Calculated properties

PBE0-D3(BJ)//ωB97X-D3(BJ) run on gaseous VBr2⁻, quintet, anion of: vanadium dibromide finished: Eel(S = 1) − Eel(S = 2) = 0.76 eV
RPA+rSE@PBEsol//r²SCAN+rVV10 run on AlCl3 adsorbed on α-quartz SiO2(10-10) with 7.6 vicinal silanols per nm², molecular adsorbate, areal density 0.76 nm⁻² (remark: not checked against measurements; counts from the monomer, though the vapour can be largely dimers) finished: adsorption energy E_ads (negative = exothermic) = -1.63 eV
rev-vdW-DF2 run on Mo(NH2)Cl5(ad) → Mo(HCl)(NH)Cl4(ad) step on the Mo/N termination of β-Mo2N(001) (remark: this method puts whole depositions too far uphill) finished: surface reaction energy ΔE, each adsorbate in its own cell = 0.58 eV
r²SCAN + T-matrix and Boltzmann transport run on 4H-silicon carbide, substitutional Y impurity at the C site, 4H structure, Y displaced from the quasi-cubic C site on relaxation, defect charge +2, 1 unpaired spin, no electron-phonon scattering, defect density 1e20 cm^-3, orientationally averaged (remark: this method missed its lab check on dopants that give free carriers; the defect's scattering is probably a little low; leaves out scattering by the defect's spin or reorientation) finished: phononic thermal conductivity kph at 200 K = 173 W/m-K, phononic thermal conductivity kph at 400 K = 87.4 W/m-K, phononic thermal conductivity kph at 600 K = 64.8 W/m-K
LAK + Boltzmann transport with a constant mean free path run on LaPd2Al3 in P6/mmm, r2SCAN-relaxed structure (remark: the same calculation in r2SCAN missed its lab check) finished: apparent Hall density at T = 295 K based on the magnitude of the average RH = 11.7 ×10²² cm⁻³, Hall mobility μH at 295 K per nanometer of mean free path = 0.443 cm2/V·s
r²SCAN+rVV10 run on antipolar orthorhombic (Pbca) HfO2 with Sr on 9.38% of the cation sites and compensating vacancies on 4.69% of the O sites, stress-free, one quasi-random Hf29Sr3O61 cell finished: effective coordination of Sr atoms = 6.5, mean bond length around Sr = 2.468 Å, effective coordination of Hf atoms = 6.4, mean bond length around Hf = 2.119 Å, effective coordination of O atoms = 3.2, mean bond length around O = 2.124 Å
LAK on r²SCAN geometries run on amorphous InGaZnO4 quenched at 3 K/ps, Ga atom (neighbours O at 1.82, 1.86, 1.87 and 1.90 Å; nearest metal Zn at 2.98 Å; 4.54 Å from the defect) at an O vacancy (charge +1; the missing O was bonded to 1 Ga and 2 Zn; nearest metals Ga at 1.8 Å, Zn at 2.1 Å, Zn at 2.1 Å, Zn at 3.2 Å and Zn at 3.5 Å) (remark: a learned potential made the glass; this form is never the stable one in HSE06) finished: s-like net spin within the atom's PAW radius = 0.004 electrons, p-projected spin density integrated over the atomic PAW sphere = 0.003 electrons, d contribution to the atomic spin moment inside the PAW sphere = 0.001 electrons
r²SCAN+rVV10 run on amorphous phase of La2O3, one H2O molecule, lowest-energy site in one cell, centered 2.48 Å from the nearest atom of the pristine glass, shortest contact H–O 1.47 Å (remark: not checked against measurements; a learned potential made the glass; for the intact gas, which may also react with the glass; a structure isn't fully relaxed) finished: solution energy E_sol (gas-phase reference, negative = bound) = -1.28 eV, ΔZPE of dissolution = 0.07 eV
LAK on r²SCAN geometries run on amorphous In-Ga-Zn oxide (In:Ga:Zn = 1:3:6), O atom (bonded to 1 In and 3 Zn; 3.94 Å from the defect) at interstitial H (charge +1; as a hydroxyl; nearest metals Zn at 2.4 Å, Zn at 2.5 Å, Zn at 2.5 Å, Zn at 2.6 Å and Ga at 2.8 Å) (remark: such values missed their lab check; a learned potential made the glass) finished: oxygen-17 quadrupolar coupling C_Q = -3.33 MHz
r²SCAN+rVV10 run on GaEt3 adsorbed on bare Ir(111), coverage 0.98 per nm², reacted: split into GaC2H5 (on Ir) and 2 × C2H5 (on Ir), 2 Ga-C bonds opened finished: E_ads,nl (nonlocal dispersion part of the adsorption energy) = -0.93 eV
optB88-vdW//rev-vdW-DF2 run on reaction Ti(CH3)2Cp2(g) + 2 SiCl4(g) + 8 H2(g) → TiSi2(s) + 6 C2H4(g) + 8 HCl(g) (remark: this method missed its lab check, putting depositions too far uphill) finished: ZPE-uncorrected reaction energy (electronic energies only) = 7.44 eV, Gibbs free energy of reaction at 200 °C and 1 bar partial pressure of each gas = 4.83 eV, Gibbs free energy of reaction at 300 °C and 1 bar partial pressure of each gas = 4.19 eV, Gibbs free energy of reaction at 400 °C and 1 bar partial pressure of each gas = 3.58 eV
LC-ωPBE-D3(BJ)/SMD//B3LYP-D4 with no outer waters and a literature proton hydration energy run on dissociation C6H8O7 ⇌ C6H7O7⁻ + H⁺ in water, ligand, in any protonation state: citrate (remark: the same calculation in ωB97M-V/SMD missed its lab check; the method's mean absolute error on like measurements is 3.8 log units) finished: −log Ka at 25 °C = 5.6
r²SCAN+rVV10 run on amorphous Al2O3 with 7.2 OH/nm², MoO2Cl2 adsorbed on a full inhibitor layer of ethanethiol (bound by EtSH + OH* → C2H5S* + H2O; 4.5 per nm²), cell footprint 1.11 nm² (remark: one patch of a glass that a learned potential made; the slab has a lower form) finished: shortest distance from the molecule's Cl to the surface's H = 2.09 Å, closest Mo···S contact, Mo of the molecule to S of an inhibitor = 2.78 Å, z-position of the precursor Mo relative to the top heavy atom of the undisturbed layer = 0.3 Å, total Bader charge of the adsorbed molecule = -0.18 e
unimolecular rate theory on ωB97M(2)//PBE0-D3(BJ) run on gaseous CH3CHO, partial pressure 10 Pa in 100 Pa of N2 (remark: the same calculation in ωB97M-V missed its lab check on main-group rates; faster routes may be missing) finished: lg(k_upper / s⁻¹) at 100 °C, one-step unimolecular decomposition, sum over channels = -32.9, lg(k_upper / s⁻¹) at 200 °C, one-step unimolecular decomposition, sum over channels = -22.7, lg(k_upper / s⁻¹) at 300 °C, one-step unimolecular decomposition, sum over channels = -16.1, lg(k_upper / s⁻¹) at 400 °C, one-step unimolecular decomposition, sum over channels = -11.6
DFT-PBEsol run on Mg-doped polar orthorhombic HfO2 (Pca2₁) with Mg on 3.12% of cation sites and charge-compensating vacancies on 1.56% of O sites, uniform switching with polar-spacer interchange, (001) film, ε_biax = -3%, one quasirandom Hf31MgO63 cell (remark: the same calculation in r2SCAN+rVV10 missed its lab check; real films switch at far lower fields) finished: forward intrinsic coercive field (maximum-slope estimate from the switching path) = 16.7 MV/cm, intrinsic Ec from the steepest slope of the path (backward) = 14.5 MV/cm
r²SCAN+rVV10 run on trisilylamine adsorbed on Si(111), with one CH3 on each top Si atom, coverage 0.87 per nm², intact finished: surface deformation energy = 0.00 eV, E_def(adsorbate) = 0.01 eV, interaction energy between the deformed adsorbate and the deformed surface = -0.39 eV, E_ads,nl (nonlocal dispersion part of the adsorption energy) = -0.27 eV
HISS run on oxygen interstitial near the heterointerface of an amorphous HfO2 film on amorphous SiO2, 2.2 Å into the amorphous SiO2 from interface 2, bonded to 1 O + 1 Si at charge 0, bonded to 1 Hf + 1 Si at charge -2 (remark: one site in one model; includes a wider rearrangement of the stack; the defect moves or rebonds away from this site; not converged with the cell's size; the same calculation in HSE06 missed its lab check) finished: U_eff = E(q+1) + E(q−1) − 2E(q) at q = -1 = -1.10 eV
hybrid DFT (HSE06) run on aluminum arsenide, H interstitial defect, lowest-energy structure taken separately for each charge (remark: not checked against measurements) finished: (+/-) CTL above the VBM = 1.04 eV, pressure dependence of the (+1/-1) level above EV, d(ET − EV)/dP = -32 meV/GPa, pressure coefficient of EC − ε(+1/-1) = 12 meV/GPa
PBEsol ΔSCF on r²SCAN+rVV10 geometries run on hydroxylated monoclinic ZrO2(-111) surface (4.5 bridging OH/nm²), C atom (in C4H12NSi; bonded to 3 H and C; one of 2 alike) of the adsorbed product of the step O-H* + SiH2(NEt2)2 → O-SiH2(NEt2)* + HNEt2, areal coverage of 0.75 per square nanometer (remark: its lab check passed, but had no case like this; the product may have lower forms) finished: C 1s core-level binding energy (CLBE, from the surface's pre-adsorption vacuum level, aligned to one measured peak) = 289.59 eV
scalar-relativistic r²SCAN run on an isolated pair of neutral Si and I atoms, lowest electronic state found finished: highest occupied molecular orbital energy at a separation of 2 Å = -3.76 eV, highest occupied molecular orbital energy at a separation of 2.2 Å = -4.12 eV
RPBE on rescaled r²SCAN geometries run on silver in Fm-3m, In-Zn complex formed by replacing two Ag atoms with one In and one Zn, 108-site cell, d_pair = 5.03 Å, site-to-site distance 5.03 Å, 2 host neighbors in common (remark: the same calculation in r2SCAN missed its lab check on indium's pairs in Cu and Ag) finished: E_bind (> 0 attractive, < 0 repulsive) = 0.015 eV
DFT (r2SCAN) run on InGaZnO4:W (R3m, 11.1% substitution on the Ga site, [W] = 1.4×10²¹ cm⁻³), crystalline, separate Ga and Zn layers, periodic dopants (q = 0, site sym. m), undoped r2SCAN cell, w/o SOC (remark: not checked against measurements; another form is close in energy, and other methods may prefer it) finished: mean energy of the lowest majority-spin W d level in the conduction band (above the valence band edge) = 2.47 eV, bottom of the lowest majority-spin W d level in the conduction band (above the valence band edge) = 2.44 eV, top of the lowest majority-spin W d level in the conduction band (above the valence band edge) = 2.49 eV, lowest majority-spin W d-level occupancy in the CB = 100 %, share on W of the lowest majority-spin W d level in the conduction band = 71 %
ωB97M-V//ωB97X-D3(BJ) run on gaseous CH3CH2OSi(O)(OCH2CH3)CH2CH2CH2NH2 (remark: not checked against measurements) finished: AEA = 3.40 eV
B2GP-PLYP-D3(BJ)//ωB97X-D3(BJ) run on reaction InBr2(g) + e⁻ → InBr(g) + Br⁻(g) (remark: not checked against measurements) finished: thermochemical threshold Eth(0 K) = -1.85 eV
DD-PBE0 on HSE06 geometries run on monoclinic hafnia in P21/c, complex of a substitutional N impurity at the O site and a substitutional C impurity at the O site, charge +2, spin 1/2, on the O site with 3 Hf at a mean 2.08 Å and the O site with 3 Hf at a mean 2.08 Å, about C1 symmetry, nucleus: O with 4 Hf at 2.12 to 2.25 Å, 2.59 Å from the atom with the most spin finished: ¹⁷O Fermi contact term = -12.8 MHz, anisotropic part b of the ¹⁷O hyperfine interaction (A∥ = a_iso + 2b) = -2.84 MHz, ¹⁷O quadrupolar coupling constant CQ = -0.93 MHz, N↑ − N↓ in the atom's Voronoi cell = 0.022 electrons
DFT-PBEsol run on YAu2 in I4/mmm, r2SCAN-relaxed structure finished: ⟨vF⟩ = 7.45 ×10⁵ m/s
PBEsol on r²SCAN+rVV10 geometries run on isolated slab with 8 metal-atom layers built from bulk P21/c Hf0.5Zr0.5O2 in the (011) orientation, Hf and Zr planes interleaved one by one, -3% applied biaxial strain, both faces bare (remark: not checked against measurements) finished: surface formation energy (mean of both faces, relative to the equally strained crystal) = 1.53 J m⁻², excess energy over the strain-free bulk monoclinic polymorph (P21/c) = 485.8 meV per cation, relative energy of the identically strained bulk counterpart (unstrained monoclinic P21/c bulk taken as zero) = 62.0 meV per cation, unsigned vacuum potential jump ΔV_vac between opposite faces = 0.08 eV
DFT (r2SCAN) run on In2O3 (amorphous), In atom (bonded to 6 O; 3.83 Å from the defect) at interstitial H (charge -1; as H on metal; nearest metals In at 1.9 Å, In at 1.9 Å, In at 2.7 Å, In at 2.7 Å and In at 3.4 Å) (remark: not checked against measurements; a learned potential made the glass; usually not the lowest form at this charge; includes a lasting rearrangement of the glass; without the cell's charged background, about 0.2 eV higher per unit of positive charge; with the core hole its sign may differ) finished: initial-state ΔBE(In 1s) vs. the In mean in the defect-free film = 0.20 eV, In 1s binding energy shift in the initial-state approximation, relative to the same atom without the defect = 0.16 eV
DFT (r2SCAN) run on interstitial O near the interface of amorphous HfO2 on amorphous InGaZn4O7, 7.1 Å into the amorphous InGaZn4O7 from interface 1, bonded to 1 In + 1 O + 1 Zn at charge 0, bonded to 1 Ga + 1 In + 1 Zn at charge -2 (remark: one site in one model; shallow levels aren't counted; the defect moves or rebonds away from this site) finished: stable charge state at the a-InGaZn4O7 VBM = 0.00 e, stable defect charge for the Fermi level at the bottom of the conduction band of amorphous InGaZn4O7 = -2 e
DFT-PBEsol run on (50-52) TB in WC-type TaN (remark: not checked against measurements; a lower structure may exist) finished: work of separation = 3.54 J m⁻²
detailed balance with unit sticking on optB88-vdW//rev-vdW-DF2 run on CHCCHCHCHO* on Mo(110) (remark: the same calculation in rev-vdW-DF2 missed its lab check on binding energies) finished: base-10 logarithm of the desorption rate constant in s⁻¹ at 200 °C = -42.9, base-10 logarithm of the desorption rate constant in s⁻¹ at 300 °C = -31.8, base-10 logarithm of the desorption rate constant in s⁻¹ at 400 °C = -24.0
r²SCAN+rVV10 run on bare Ru(0001) surface, C atom (in C12H10Mo; bonded to H and 2 C, and to Ru of the surface) of reacted Mo(C6H6)2 (split into C12H10Mo (on Ru) and 2 × H (on Ru)), areal coverage of 0.99 per square nanometer (remark: other products may be lower) finished: interatomic distance between bonded C and H atoms = 1.11 Å, min. C-C bond distance = 1.44 Å, longest C–C bond length = 1.46 Å, C(adsorbate)-Ru(surface) bond distance = 2.17 Å, height z (z = 0 at the top heavy atom of the adsorbate-free surface) = 2.2 Å